Simulation summary

According to r²SCAN+rVV10, one Sr atom on free-standing monolayer 1H-MoS2 with O substituting both S atoms of one column (where it lands) (remark: this method missed its lab check) has a magnitude of z relative to the sheet midplane of 3.18 angstrom.
At the r²SCAN+rVV10 level, one Cr atom on free-standing pristine monolayer 1H-MoS2, at 6% biaxial tension (where it lands) (remark: this method missed its lab check) shows a magnitude of z relative to the sheet midplane of 2.80 angstrom.
At the r²SCAN+rVV10 level, Cr on free-standing pristine 1L 1H-WSe2 under +2% biaxial strain (tensile) (where it lands) (remark: this method missed its lab check) shows a magnitude of z relative to the sheet midplane of 3.36 angstrom.
According to r²SCAN+rVV10, one N atom on free-standing graphene with a divacancy rebuilt as three pentagons and three heptagons (at the transition state for passing through) (remark: bonds of the sheet break open) has a separation from the middle plane of the host sheet of 0.00 angstrom, a Bader charge on N of -1.45 e, a site-projected magnetic moment of N inside its PAW sphere of 0.00 Bohr magnetons, a shortest guest–sheet N–C distance of 1.28 angstrom, a max. atomic displacement (sheet) of 0.39 angstrom and a strain energy of the sheet of 3.21 eV.
According to r²SCAN+rVV10, single Br atom on free-standing h-BN (monolayer), four-atom vacancy of one N and its three neighbours, 6 rim–H terminations (at the transition state for passing through) has a separation from the middle plane of the host sheet of 0.04 angstrom, a Bader charge on Br of -0.31 e, a site-projected magnetic moment of Br inside its PAW sphere of 0.40 Bohr magnetons, a shortest guest–sheet Br–H distance of 2.12 angstrom, a shortest guest–sheet Br–N distance of 2.54 angstrom and a max. atomic displacement (sheet) of 1.79 angstrom.
According to r²SCAN+rVV10, one Nb atom on free-standing monolayer 1H-MoTe2 with two Te vacancies, one in each face and as close as they can be (where it lands) (remark: this method missed its lab check) has a magnitude of z relative to the sheet midplane of 1.69 angstrom.
At the r²SCAN+rVV10 level, one Xe atom on free-standing graphene with a 16-atom hole (four rings, fused as in pyrene) whose 10 rim atoms are replaced by O (in its physisorption well) shows a separation from the middle plane of the host sheet of 0.23 angstrom, a lateral distance from the defect center of 0.02 angstrom, a Bader charge on Xe of 0.01 e, a shortest guest–sheet Xe–O distance of 3.93 angstrom, a max. atomic displacement (sheet) of 0.00 angstrom and a total magnetization of 0.00 Bohr magnetons.
At the rev-vdW-DF2 level, single Sr atom on free-standing monolayer 1H-TaS2 with a single Ta vacancy (at the transition state for passing through) shows a magnitude of z relative to the sheet midplane of 1.73 angstrom, a m_Hirshfeld(Sr) of 0.00 Bohr magnetons and a total magnetisation of 0.0 Bohr magnetons.
At the r²SCAN+rVV10 level, a single S atom on suspended monolayer h-BN with a tetravacancy formed by removing one N and its three nearest neighbours, its 6 edge atoms substituted by O (at the transition state for passing through) (remark: a lower path may be missing) shows a separation from the middle plane of the host sheet of 0.01 angstrom, a Bader charge on S of -0.07 e, a site-projected magnetic moment of S inside its PAW sphere of 1.15 Bohr magnetons, a shortest guest–sheet S–O distance of 2.61 angstrom, a shortest guest–sheet S–B distance of 2.96 angstrom and a max. atomic displacement (sheet) of 0.39 angstrom.
According to r²SCAN+rVV10, one Br atom on free-standing graphene with a single C vacancy whose 3 rim atoms are replaced by N (at its deepest site) has a separation from the middle plane of the host sheet of 2.39 angstrom, a Bader charge on Br of -0.23 e, a site-projected magnetic moment of Br inside its PAW sphere of 0.00 Bohr magnetons, a shortest guest–sheet Br–C distance of 2.18 angstrom, a max. atomic displacement (sheet) of 0.52 angstrom and a total magnetization of 0.00 Bohr magnetons.
According to r²SCAN+rVV10, one Ne atom on free-standing monolayer 1H-MoS2 with a vacancy of one Mo and all its six S neighbours (at the transition state for passing through) has a separation from the middle plane of the host sheet of 0.00 angstrom, a lateral distance from the defect center of 0.05 angstrom, a Bader charge on Ne of -0.11 e, a shortest guest–sheet Ne–Mo distance of 3.11 angstrom, a mean outward in-plane relaxation of the nearest atoms around the opening, away from the guest of 0.04 angstrom and a max. atomic displacement (sheet) of 0.04 angstrom.
At the r²SCAN+rVV10 level, one Ar atom + pristine 1L-WSe2 (1H phase, no substrate) (in its well within the opening) (remark: bonds of the sheet break open; new bonds form within the sheet) shows a separation from the middle plane of the host sheet of 0.04 angstrom, a Bader charge on Ar of -0.10 e, a shortest guest–sheet Ar–W distance of 2.28 angstrom, a mean outward in-plane relaxation of the nearest atoms around the opening, away from the guest of 1.64 angstrom, a max. atomic displacement (sheet) of 1.64 angstrom and a total magnetization of 0.00 Bohr magnetons.
At the r²SCAN+rVV10 level, one Hf atom on free-standing monolayer 1H-WSe2 with two neighbouring empty Se columns (at its deepest site) (remark: at its deepest site the atom has taken the place of one W, which it pushed off) shows a magnitude of z relative to the sheet midplane of 0.68 angstrom, a Bader charge of Hf of 1.60 e, a m_Hirshfeld(Hf) of 0.10 Bohr magnetons, a total magnetisation of 2 Bohr magnetons, a shortest Hf-Se distance of 2.58 angstrom and a shortest Hf-W distance of 2.62 angstrom.
According to r²SCAN+rVV10, one Pb atom on free-standing monolayer 1H-MoS2 with two neighbouring empty S columns (at the transition state for passing through) has a magnitude of z relative to the sheet midplane of 0.00 angstrom, a Bader charge of Pb of -0.11 e, a m_Hirshfeld(Pb) of 0.00 Bohr magnetons, a total magnetisation of 0.0 Bohr magnetons, a shortest Pb-Mo distance of 2.52 angstrom and a distortion energy of the sheet of 4.18 eV.